Calculated properties

Crystal	Space group	Case	Theory	Work function [eV]
Ta2Nb	I4/mmm	(100) surface, 6.6 Å film	PBEsol	4.06